Simulation summary

According to r2SCAN+rVV10, vacancy-compensated Sc-doped HfO₂ in the antipolar Pbca structure, 12.5% Sc on cation sites, 3.12% V_O on O sites (in-plane cell vectors of the polar phase's (111) plane scaled by 0% biaxial strain, own orientation of lowest energy, one special quasi-random Hf₂₈Sc₄O₆₂ cell) has an average AIM (Bader) charge of Sc of 2.13 e, an average AIM (Bader) charge of Hf of 2.72 e and an average AIM (Bader) charge of O of -1.37 e. According to r2SCAN+rVV10, polar o-ZrO₂ co-doped with cation-site Sc (3.12%) and anion-site H (1.56%) (relaxed lattice parameters and positions (zero stress), one Zr₃₁ScO₆₃H SQS, no configurational averaging) has an average AIM (Bader) charge of Sc of 2.11 e, an average AIM (Bader) charge of Zr of 2.69 e, an average AIM (Bader) charge of O of -1.35 e and an average AIM (Bader) charge of H of -0.65 e. At the r2SCAN+rVV10 level, scandium-doped HfO₂ in the polar Pca2_1 phase, Sc on 6.25% of cation sites with compensating V_O on 1.56% of O sites (in-plane cell vectors of the polar phase's (111) plane scaled by +3% biaxial strain, own orientation of lowest energy, one special quasi-random Hf₃₀Sc₂O₆₃ cell) shows an average AIM (Bader) charge of Sc of 2.12 e, an average AIM (Bader) charge of Hf of 2.73 e and an average AIM (Bader) charge of O of -1.37 e.